Computed values

We ran r²SCAN (Freysoldt) on a 3-fold coordinated fluorine atom in a 4 nm HfO₂ dielectric (1 nm SiO₂ underlayer, +0.2 V dipole) and found that its E_bind is 0.000 eV, its log₁₀ of the threshold voltage shift ΔVth in mV is 0.00977, its log10 of the gate leakage J_leak in A cm⁻² is -4.21 and its log10 of the random telegraph noise in µV is 2.45.